First-principles data

Calculations on Cu3Fe2O6 (space group Im-3m) with r2SCAN linear response yield a Curie-Weiss temperature by linear response of -559 K.
With r2SCAN linear response, we obtain for Ca4Nd4Cu3Al2O16 (space group I4/mmm) a Curie-Weiss temperature by linear response of -295 K, a magnon speed by linear response of 186.7 km/s and a mean-field Néel temperature by linear response of 472 K.
With r2SCAN linear response, we obtain for NdVSbO (space group P4/nmm) a Curie-Weiss temperature by linear response of -622 K.
Calculations on MgFe2Ni3Sb3 (space group Imm2) (transition: Curie) with r2SCAN linear response yield a Curie-Weiss temperature by linear response of -120 K.
Calculations on V2SiO4 (space group Fd-3m) with r2SCAN linear response yield a Curie-Weiss temperature by linear response of -1934 K.